Simulation summary

ZnAlF5 (Immm) by r²SCAN → hole effective mass along the a axis 3.5 m0, m_h* (∥ b) 6.0 m0
Fr2SnAt2Cl2 (I4/mmm) by r²SCAN+rVV10 → hole eff. mass (ab plane) 0.24 m0
CuScW2O8 (C2/c) by r²SCAN → m* of holes at 11° from the normal to (100) 2.4 m0, hole effective mass at 11° from the c axis 4.5 m0, m_h* (∥ b) 14 m0
Tl3Mn2PaSe6 (C2/m) by r²SCAN+rVV10 → m*_h (∥ [101]) 0.88 m0, m_h* (∥ b) 1.5 m0, effective mass of holes in a direction inclined at 9° to [10−1] 4.9 m0